DFT results

h-BN monolayer contacted by Au(111) by r2SCAN+rVV10 with HSE06 band edges → electron barrier 3.515 eV, hole barrier 2.106 eV